First-principles data

Calculations on oxygen on a monolayer of Pt on Pd(111) with r2SCAN (VASP) yield an oxygen adsorption energy (θ = 1/4 ML) of -1.22 eV, an adsorption energy of oxygen on increasing the coverage from 1/4 to 1/2 ML of -0.531 eV, an adsorption energy E_ads of the O added between 1/2 and 1 ML of 0.563 eV and a ν(O–surface) at 1/4 ML coverage of 486 1/cm.

With r2SCAN (VASP, relaxed, spin orbit: False), we obtain for In substituting for Ge in atomic layer 2 of the interface between amorphous Ni0.50Ge0.50 and Ge (site 4, coordinated by 1 Ni and 4 Ge, sample 2) a dopant segregation energy referenced to the bulk of -0.724 eV, a change in electron Schottky barrier height of 0.267 eV and a change in volume relative to the undoped structure of 6.41 Å^3.

With LDA (SIESTA, on a learned potential's structure, single-ζ), we obtain for a Σ9(221) grain boundary in Cu with S at interstitial site 1 a specific resistance of 0.7485 fΩ m².

Calculations on oxygen on Pt(111) at +2% strain, after 10 L of O2 at 450 K with kinetic Monte Carlo on r2SCAN (VASP) yield an oxygen coverage of 0.12 ML.

Calculations on Sn for Si in the film (site 5, with 6 Ti and 2 Si as neighbours) at a contact of amorphous Ti0.50Si0.50 on Si, sample 7 with r2SCAN (VASP, relaxed) yield a dopant segregation energy referenced to the bulk of -0.185 eV, a change in electron Schottky barrier height of -0.0536 eV and a change in volume relative to the undoped structure of 3.92 Å^3.

With a tunnelling model on r2SCAN (VASP, relaxed), we obtain for B replacing Si in atomic layer 3 of the interface between amorphous Ti0.50(Si,Ge)0.50 and Si0.5Ge0.5 (site 3, coordinated to 4 Si, wide sample 6) a base-10 logarithm of the contact resistivity in Ω·cm² of -9.29.

With PET-MAD (a learned potential, unrelaxed), we obtain for As substituting for Si on the film side of the interface between Si and amorphous Ti0.50Si0.50 (sample 11, site 7, coordinated by 5 Ti and 3 Si) a dopant segregation energy referenced to the bulk of 0.202 eV.

Calculations on a Σ5(310) grain boundary in Rh with Cl for its roomy atom and Cl for its tight atom with PET-MAD (a learned potential) yield an average segregation energy per defect of -1.10 eV, a γ_GB of -0.188 J/m2 and an excess volume of 1.96 angstrom.

Calculations on oxygen on a monolayer of Os on Ru on Os(0001) at +1% strain with r2SCAN (our DFT code, four layers) yield an oxygen adsorption energy (θ = 1/4 ML) of -2.95 eV, an adsorption energy of oxygen on increasing the coverage from 1/4 to 1/2 ML of -2.43 eV, a work function at 1/4 ML relative to the clean surface of -0.06 eV and a ν(O–surface) at 1/4 ML coverage of 496 1/cm.

With r2SCAN (VASP, relaxed), we obtain for a-Ti0.50(Si,Ge)0.50/Si0.5Ge0.5 contact sample #2 with Si-site Se (plane 1, site #4, neighbors 4 × Ti, 1 × Ge, 2 × Si) a dopant segregation energy referenced to the bulk of -1.65 eV, a change in electron Schottky barrier height of -0.0573 eV and a change in volume relative to the undoped structure of 15.3 Å^3.

With r²SCAN, we obtain for the Rh Σ19(331) GB (2× supercell) with co-segregated Si (interstitial site 2 and the small-volume substitutional site) and B (interstitial site 3 and the large-volume substitutional site) an average segregation energy per defect of -0.445 eV, a γ_GB of 0.355 J/m2, an excess volume of 1.46 angstrom and a specific resistance of 0.8767 fΩ m².

With PET-MAD (a learned potential, grain ang: 18, relaxed ang: 14), we obtain for a 2-fold supercell of the Σ = 13 (510) CSL boundary in tungsten with S inserted in interstitial void 1 an average segregation energy per defect of -3.85 eV and an excess volume of 0.384 angstrom.

Calculations on a Σ = 3 (112) boundary in molybdenum with the atom at its spacious site removed (3-fold cell) with PET-MAD (a learned potential) yield an average segregation energy per defect of -0.289 eV and an excess volume of 0.330 angstrom.

With LDA (SIESTA, on a learned potential's structure, single-ζ), we obtain for the S-decorated Σ3(111) GB in Mo (interstitial position 3) a specific resistance of 1.149 fΩ m².

Calculations on substitutional Al on Si site 3 of plane 2, with 4 Si nearest neighbors, in sample 4 of an amorphous Ni0.50Si0.50 contact to Si with r2SCAN (VASP, relaxed) yield a dopant segregation energy referenced to the bulk of -0.169 eV, a change in electron Schottky barrier height of 0.191 eV and a change in volume relative to the undoped structure of 0.935 Å^3.

With CCSD(T) at the basis limit, we obtain for the formation of H3Si–GeH(OH)–NH2 from GeH(OH) and H3Si–NH2 by insertion a well depth of the reactant complex of 52.13 kJ/mol, an insertion barrier relative to separated reactants of 49.42 kJ/mol and a ΔE of reaction of -68.15 kJ/mol.

Calculations on B substituting for Si on the film side of the interface between Si and amorphous Ti0.33Si0.67 (sample 3, site 12, coordinated by 4 Ti and 3 Si) with PET-MAD (a learned potential, unrelaxed) yield a dopant segregation energy referenced to the bulk of -0.863 eV.

Calculations on As for Si in plane 4 (site 2, with 1 Ge and 3 Si as neighbours) at a contact of amorphous Ti0.50(Si,Ge)0.50 on Si0.5Ge0.5, sample 9 with r2SCAN (VASP, relaxed, k points: 4) yield a dopant segregation energy referenced to the bulk of -0.247 eV, a change in electron Schottky barrier height of -0.544 eV and a change in volume relative to the undoped structure of 4.89 Å^3.

With LDA (SIESTA, unrelaxed, minimal basis), we obtain for the Σ5(210) tilt GB of Ir a specific resistance of 0.2543 fΩ m².

Calculations on the boron diffusion step along Si³⁺-O-Ga, with gallium in place of Si⁴⁺, at a rough interface between (001) silicon and SiO2 strained by +4.4% (crossing 28, Si-O-Si bond angle of 163°) with HSE06 (VASP, on relaxed structures) yield a final-state energy relative to the initial state of the hop of -0.0416 eV and a migration energy barrier of 1.57 eV.

With PET-MAD (a learned potential), we obtain for a (20-21) grain boundary in Ru with O in hole 3 an average segregation energy per defect of -1.27 eV, a γ_GB of -0.0248 J/m2 and an excess volume of 0.337 angstrom.

Calculations on Pd hopping along Ge(for Si⁰)-Si³⁺-CH2(for O) at a Si(111)/SiO2 interface, model A (entry 45: Si-Si 2.36 Å, Si-O-Si 141°) with HSE06 yield a final-state energy relative to the initial state of the hop of 0.973 eV and a migration energy barrier of 1.03 eV.

Calculations on a Σ13(134) grain boundary in Rh with r2SCAN (our DFT code, on a learned potential's structure) yield a specific resistance of 0.4278 fΩ m².

Calculations on Se for Si in plane 2 (site 1, with 4 Si as neighbours) at a contact of amorphous Co0.50Si0.50 on Si, sample 2 with r²SCAN yield a change in volume relative to the undoped structure of 3.93 Å^3, a remaining energy difference once the dopant is removed of 8e-05 eV and a magnitude of the residual volume change after removing the dopant of 0.074 Å^3.

Calculations on the reaction of H3Si-OH with two HF molecules with OrbMol (a learned potential, on PBE0 structures) yield an E_act of -0.023 eV and a reaction energy of -0.436 eV.

With kinetic Monte Carlo on PET-MAD (a learned potential), we obtain for oxygen adsorbed on Ru(0001) after dosing 1 L O2 at 350 K an oxygen coverage of 0.29 ML.

With LDA (SIESTA, on a learned potential's structure, single-ζ), we obtain for a Σ3(112) grain boundary in Mo with C in hole 1 and C in hole 2 a specific resistance of 1.928 fΩ m².

Calculations on an amorphous Ti0.50Si0.50 contact on Si (sample 17) with P at void site 3 of the film, next to 4 Ti and 4 Si atoms with HSE06 with spin–orbit coupling yield a dopant segregation energy referenced to the bulk of -0.844 eV and a change in electron Schottky barrier height of 0.0227 eV.

Calculations on the (10-14) ruthenium grain boundary containing a substitutional fluorine impurity at its compact site with LDA (SIESTA, on a learned potential's structure, single-ζ) yield a specific resistance of 0.7105 fΩ m².

With r2SCAN (our DFT code), we obtain for a -4.9%-strained zinc (0001) surface with adsorbed O atoms an oxygen adsorption energy (θ = 1/4 ML) of -1.42 eV, an adsorption energy of oxygen on increasing the coverage from 1/4 to 1/2 ML of -1.01 eV, an adsorption energy E_ads of the O added between 1/2 and 1 ML of 2.19 eV and a ν(O–surface) at 1/4 ML coverage of 497 1/cm.

With HSE06 with spin–orbit coupling, we obtain for a substitutional indium impurity at the a-Ti0.33(Si,Ge)0.67-on-Si0.5Ge0.5 contact (sample 4, atomic plane 2, Si site 1, first shell of 1 Ge and 3 Si) a dopant segregation energy referenced to the bulk of -1.26 eV and a change in electron Schottky barrier height of 0.230 eV.

Calculations on the formation of H3Ge–SiHF–NH2 from SiHF and H3Ge–NH2 by insertion with MP2 (Psi4) yield a well depth of the reactant complex of 97.99 kJ/mol, an insertion barrier relative to separated reactants of -43.80 kJ/mol and a ΔE of reaction of -285.46 kJ/mol.